Simulation summary

amorphous Hf85Si10Ta5 oxide was studied in r²SCAN+rVV10 (remark: a learned potential made the glass), where its ρ equals 8.908 g/cm3, its E equals 152 GPa, its ⟨CN_cation⟩ equals 6.22, its average bond length equals 2.071 Å and its formation energy per atom equals -3.61 eV per atom.
53.8Ta2O5–46.2HfO2 glass (mol%) was studied in r²SCAN+rVV10 (remark: a learned potential made the glass), where its ρ equals 7.830 g/cm3, its E equals 94.6 GPa, its ⟨CN_cation⟩ equals 5.85, its average bond length equals 2.005 Å and its formation energy per atom equals -3.20 eV per atom.
glassy Ni77P23 was studied in DFT-r2SCAN (remark: a learned potential made the glass), where its ρ equals 8.030 g/cm3, its mean coordination number equals 11.7, its average bond length equals 2.455 Å and its formation energy per atom equals -0.316 eV per atom.
Within r²SCAN+rVV10, Si0.7Mg0.3O1.016N0.456 glass (remark: a learned potential made the glass) is found to have a ρ of 2.797 g/cm3, an E of 125 GPa, a ⟨CN_cation⟩ of 4.24, an average bond length of 1.811 Å and a formation energy per atom of -2.34 eV per atom.
Within r²SCAN+rVV10, As27Ge19Te40Se14 glass (remark: a learned potential made the glass) is found to have a ρ of 5.018 g/cm3, an E of 20.7 GPa, a mean coordination number of 2.70, an average bond length of 2.572 Å and a formation energy per atom of 0.0331 eV per atom.
Si0.73Zr0.14Ca0.13O1.68N0.126 glass was studied in r²SCAN+rVV10 (remark: a learned potential made the glass), where its ρ equals 2.881 g/cm3, its E equals 78.1 GPa, its ⟨CN_cation⟩ equals 4.53, its average bond length equals 1.859 Å and its formation energy per atom equals -2.96 eV per atom.
Sb46Ge24Te30 glass was studied in r²SCAN+rVV10 (remark: a learned potential made the glass), where its ρ equals 5.912 g/cm3, its E equals 32.2 GPa, its mean coordination number equals 3.06, its average bond length equals 2.782 Å and its formation energy per atom equals 0.0874 eV per atom.
Within r²SCAN+rVV10, Ge24Se54Te22 glass (remark: a learned potential made the glass) is found to have a ρ of 4.531 g/cm3, an E of 15.6 GPa, a mean coordination number of 2.50, an average bond length of 2.457 Å and a formation energy per atom of -0.112 eV per atom.
Ge48As5Te47 glass was studied in r²SCAN+rVV10 (remark: a learned potential made the glass), where its ρ equals 5.467 g/cm3, its E equals 30.2 GPa, its mean coordination number equals 3.04, its average bond length equals 2.681 Å and its formation energy per atom equals 0.0753 eV per atom.
Within r²SCAN+rVV10, amorphous B67Mg33 oxide (remark: a learned potential made the glass) is found to have a ρ of 2.408 g/cm3, an E of 82.2 GPa, a ⟨CN_cation⟩ of 3.85, an average bond length of 1.679 Å and a formation energy per atom of -2.68 eV per atom.
glassy Ta76Ti24 was studied in DFT-r2SCAN (remark: a learned potential made the glass), where its ρ equals 13.54 g/cm3, its mean coordination number equals 12.7, its average bond length equals 2.968 Å and its formation energy per atom equals 0.156 eV per atom.
66.7SiO2–16.7Al2O3–16.7P2O5 glass (mol%) was studied in r²SCAN+rVV10 (remark: a learned potential made the glass), where its ρ equals 2.406 g/cm3, its E equals 67.3 GPa, its ⟨CN_cation⟩ equals 4.05, its average bond length equals 1.634 Å and its formation energy per atom equals -2.84 eV per atom.
glassy Co56Ni16Ta16Zr12 was studied in DFT-r2SCAN (remark: a learned potential made the glass), where its ρ equals 10.37 g/cm3, its mean coordination number equals 12.3, its average bond length equals 2.655 Å and its formation energy per atom equals -0.0450 eV per atom.
Within r²SCAN+rVV10, 24.2Nb2O5–41HfO2–34.8ZrO2 glass (mol%) (remark: a learned potential made the glass) is found to have a ρ of 6.302 g/cm3, an E of 121 GPa, a ⟨CN_cation⟩ of 6.19, an average bond length of 2.072 Å and a formation energy per atom of -3.34 eV per atom.
Within r²SCAN+rVV10, 30.5Al2O3–47.3ZrO2–22.1Ta2O5 glass (mol%) (remark: a learned potential made the glass) is found to have a ρ of 5.605 g/cm3, an E of 124 GPa, a ⟨CN_cation⟩ of 5.56, an average bond length of 1.979 Å and a formation energy per atom of -3.28 eV per atom.
Within r²SCAN+rVV10, 58HfO2–27SiO2–15TiO2 glass (mol%) (remark: a learned potential made the glass) is found to have a ρ of 6.607 g/cm3, an E of 113 GPa, a ⟨CN_cation⟩ of 5.54, an average bond length of 1.988 Å and a formation energy per atom of -3.43 eV per atom.